## cotunnite (PbCl2) (Pnma)
r²SCAN+rVV10 results
crystallographic density Dx: 5.97 g/cc
energy relative to the most stable decomposition products: -754 meV per atom
cohesive energy (E_coh): 3.37 eV per atom
lab value: density = 5.8 g/cm³ (cotunnite, specific gravity), cohesive energy = 797.8 kJ/mol (298 K)

## BaMn2O5Sm (P4/mmm, no. 123)
HSE06 results
formation energy from the elements: -2.60 eV per atom